Calculated properties

tetragonal Pt₂Si(112) grown on cubic CoSi₂(111) was studied in r2SCAN+rVV10, where its work of separation equals 2.88 J/m², its shortest distance across equals 2.31 Å and its contact potential equals 0.0932 eV.